DFT results

GGA-PBEsol run on IrMo4 [I4/m, #87] finished: bulk modulus = 292 GPa
GGA-PBEsol run on InMnTa2 [P4/mmm, #123], on the lattice of Hf2MnIn finished: density of states within about 0.2 eV of the Fermi level = 1.119 states/eV per atom, mean Fermi velocity = 2.655 10⁵ m/s, elastic constant C11 = 170.9 GPa, elastic constant C12 = 23.12 GPa, elastic constant C13 = 120.0 GPa, elastic constant C33 = 99.68 GPa
HSE12s run on PdCo3Ge4 [C2/m, #12] finished: volume = 13.5 Å³/atom
HSE run on PtCuNi [Imma, #74], at 4.5 GPa finished: net magnetic moment = 0.24 μB/atom
HSE run on HfCr3C2N2 [R-3m] (remark: not the ground state) finished: density of states within about 0.2 eV of the Fermi level = 0.276 states/eV per atom, spin polarisation near the Fermi level = 83.22 %, largest spin moment on one atom = 2.739 μB
PET-MAD-S 1.6+D3(BJ) (machine-learned potential) run on KSbF6 [Fm-3m], +0.5% uniaxial strain along [001] finished: energy relative to the unstrained cell = 0.098 meV/atom, uniaxial stress, positive in tension = 0.268 GPa
rSCAN run on CaPt2Al [P4/mmm] (remark: doubtful: it includes the strain energy of another functional's geometry) finished: formation energy = -0.95 eV/atom
r²SCAN run on LaYNi2Ge4 [Amm2], -0.75% biaxial strain in the (001) plane finished: longest distance from La to its first shell of neighbours = 3.589 Å, strain normal to the (001) plane = 0.695 %
HSE run on Cs2K3AuO2Te [P-4m2] finished: calculated smallest direct gap = 2.494 eV
LDA run on PtSn2TiSe8 [Cm, #8] finished: density of states within about 0.4 eV of the Fermi level = 0.310 states/eV per atom
r²SCAN run on CuYSTe [R-3m, #166] finished: formation energy = -1.32 eV/atom
GGA-PBEsol run on InAgTeSe [C2, #5] finished: volume = 30.1 Å³/atom
AM05 run on CoAuAgIn [I-4m2] (remark: doubtful: it includes the strain energy of another functional's geometry) finished: formation energy = 0.15 eV/atom
M06-SX run on HfFe2Ge [Fm-3m] finished: calculated smallest direct gap = 2.358 eV, hole mass (harmonic mean over directions) = 0.316 m_e
HSE run on Co7Mo [P-6m2, #187] (remark: doubtful) finished: volume = 12.4 Å³/atom
r²SCAN run on Re7Ta2 [P-3m1, #164] finished: density of states within about 0.2 eV of the Fermi level = 0.696 states/eV per atom
PBEsol+DMFT run on hexagonal dichromium nitride, +1% uniaxial strain along [1-100] finished: largest lasting moment of a d shell in the paramagnet = 0.509 μB, largest instantaneous moment of a d shell = 2.082 μB, mass enhancement of the quasiparticles = 1.569
GFN1-xTB (tight binding) run on B7N3P3As [Imm2, #44], +1.6% uniaxial strain along [001] finished: energy relative to the unstrained cell = 2.651 meV/atom, uniaxial stress, positive in tension = 5.684 GPa
r²SCAN run on Ti2ZrTaO8 [P422, #89] finished: density = 6.667 g/cm³, mean distance to the nearest neighbour = 1.954 Å, lattice constant a = 5.010 Å, lattice constant c = 4.920 Å, mean distance from the Ta site to its 8 nearest neighbours = 2.113 Å
EAM (force field) run on Fe5Ni2 [C2/m] finished: lowest optical phonon at the zone centre (negative if imaginary) = 138.1 cm⁻¹
WC run on ZrCu [Cm, #8] finished: density of states within about 0.2 eV of the Fermi level = 0.990 states/eV per atom
r²SCAN run on Ga2ZnV [I-4m2, #119], -1.2% uniaxial strain along [001] finished: volume = 14.1 Å³/atom
PET-OMAD-S (machine-learned potential) run on rock-salt cadmium oxide, +2.25% uniaxial strain along [001] finished: lowest optical phonon at the zone centre (negative if imaginary) = 201.2 cm⁻¹
GGA-PBEsol run on Sn3Ge5S8 [Cm, #8], Cm order with 25% unlike pairs finished: volume = 20.8 Å³/atom
GGA-PBEsol run on Fe2Ni3Co [P3m1, #156] finished: density = 9.001 g/cm³, mean distance to the nearest neighbour = 2.453 Å, lattice constant a = 2.460 Å, lattice constant c = 12.20 Å, mean distance from the Fe site to its 12 nearest neighbours = 2.489 Å
SevenNet-l3i5 (machine-learned potential) run on Co3RhSc4 [P4/mmm, #123] finished: formation energy = -0.56 eV/atom
r²SCAN run on CrV2TiN4 [R3m, #160], on the lattice of TiNb2CrN4 finished: net magnetic moment = 0.70 μB/atom
r²SCAN run on Mg2Hf7O16 [R-3] finished: volume = 11.7 Å³/atom
r²SCAN run on Sn2Rh2YMg [P-3m1, #164], on the lattice of MgYRh2Ge2 finished: bulk modulus = 173 GPa
r²SCAN run on A15 AuV3, -1% uniaxial strain along [110] finished: calculated band gap = 0.00 eV; vs measured: unstrained AuV3 (A15, Pm-3n): band gap = 0 eV (a metal, no gap)
optB88-vdW run on RuPdNi2B2 [Fmm2], -2.4% biaxial strain in the (010) plane, other dimensions held (remark: doubtful: the average over energy may be far from the value at the Fermi level itself, and can even change the other way) finished: density of states within about 0.2 eV of the Fermi level = 0.446 states/eV per atom
BEEF-vdW run on Pt9Pd3Sc2Mg2 [I4/mmm, #139] (remark: doubtful: it includes the strain energy of another functional's geometry) finished: formation energy = -0.75 eV/atom